am-InGaZnO4, O atom (bonded to 2 In, 1 Ga and 1 Zn at 1.86 to 2.35 Å), pristine, quenched model 7; HSE06 on r2SCAN geometries (remark: such values missed their lab check; a learned potential made the glass); ¹⁷O QCC (C_Q) 3.60 MHz